DFT results

transition-state theory on r2SCAN+rVV10 (no better than guessing on published processes) gives the initial uptake of MoO2Cl2 after the inhibitor ethanol (100 Pa; a layer with a one-molecule gap in each cell wherever it stays) on bare Mo(110) vs. AlN(0001) with θ(NH₂) = 0.75 and θ(NH₃) = 0.25 per top Al atom (at 10 Pa precursor) (remark: this method missed its lab check on sticking probabilities; first steps on ideal surfaces, not a film's selectivity; the limits are for a further step that takes 1 s or no time; this approach missed its lab check on selectivity; uptake on AlN is rough; uptake on Mo(110) is rough) a log10 uptake-rate ratio, Mo(110) over AlN, at 250 °C (lower bound) of 2.1, a log10 uptake-rate ratio, Mo(110) over AlN, at 400 °C (lower bound) of 2.9, a log10 uptake-rate ratio, Mo(110) over AlN, at 550 °C (lower bound) of 3.4, a log10(uptake rate on Mo(110) / uptake rate on AlN) at 250 °C, upper limit of 5.4, a log10(uptake rate on Mo(110) / uptake rate on AlN) at 400 °C, upper limit of 5.5 and a log10(uptake rate on Mo(110) / uptake rate on AlN) at 550 °C, upper limit of 5.5.